Calculated properties

Ag3 Hf1 Na1 S4 in P-43m, no. 215, +2.25% shear deformation between [001] and [110]; DFT (r2SCAN); calculated VBM–CBM gap: 1.72 eV
MgHg3SeTe3 in R3m, +0.8% biaxial strain in the (0001) plane; DFT (LDA); calculated VBM–CBM gap: 0.00 eV
ordered Ba2Zn2Si0.5Ge0.5Pb in Imm2, no. 44; HISS; calculated VBM–CBM gap: 0.00 eV
LiIrSe2 in P-3m1; MS2; calculated VBM–CBM gap: 0.97 eV
B2 N1 P1 in P-4m2, no. 115; RS-DDH; calculated VBM–CBM gap: 2.02 eV
Al1 Sc1 Zn4 in F-43m, no. 216; DFT (PBEsol); calculated VBM–CBM gap: 0.00 eV
As1 P1 Zr1 in P4/nmm, no. 129; hybrid DFT (HSE06); calculated VBM–CBM gap: 0.00 eV
ordered Mg0.8Hg0.2Se0.4Te0.6 in Imm2, no. 44, using the Mg4MnSe2Te3 cell parameters; HSEsol; calculated VBM–CBM gap: 1.98 eV
Ca4 Pt1 in Pm-3m, no. 221; vdW-DF3-opt2; calculated VBM–CBM gap: 0.00 eV
Mn1 Pb1 Rh1 Ti1 in F-43m, no. 216; hybrid DFT (HSE06) (remark: doubtful); calculated VBM–CBM gap: 0.46 eV
H1 I1 Rb2 Se1 in P21/m, no. 11; HISS; calculated VBM–CBM gap: 4.42 eV
As2 O1 S1 Se1 in P1, no. 1, (010) plane strained biaxially by -2.4%; HSE06+D3(BJ); calculated VBM–CBM gap: 1.25 eV
Nb1 P1 Si1 in P4/nmm, no. 129, +4.5% shear deformation between [001] and [110]; hybrid DFT (HSE06); calculated VBM–CBM gap: 0.00 eV
ordered In0.8Ga0.2P0.6Sb0.4 in R3m, no. 160, under 2 GPa; revTPSS; calculated VBM–CBM gap: 0.00 eV
S2 Se2 Sn1 Ti1 in P-3m1, no. 164, under 6 GPa; HSE06+D3(BJ); calculated VBM–CBM gap: 0.00 eV
2H delafossite copper aluminum oxide, under 4 GPa; DD-RSH-CAM; calculated VBM–CBM gap: 4.34 eV
spinel CdAl2O4 in Fd-3m; DD-PBE0; calculated VBM–CBM gap: 5.63 eV
LaPbO2Br in I4mm, -1% biaxial strain in the (001) plane; WC; calculated VBM–CBM gap: 2.93 eV
Au1 Bi1 O6 Sr2 in C2/m, no. 12; DD-PBE0+SOC; calculated VBM–CBM gap: 3.22 eV
In1 Sc3 Se1 Te5 in R3m, no. 160; rVV10; calculated VBM–CBM gap: 0.18 eV
Au7 Si1 in Fm-3m, no. 225; rSCAN; calculated VBM–CBM gap: 0.00 eV
Ag1 In2 Pt1 in P4/mmm, no. 123; DFT (PBEsol); calculated VBM–CBM gap: 0.00 eV
Ba1 Na1 O6 Sc1 W1 in F-43m, no. 216; DFT (LDA); calculated VBM–CBM gap: 2.28 eV
Ba2 Mg3 O5 in Immm, no. 71; WC; calculated VBM–CBM gap: 1.63 eV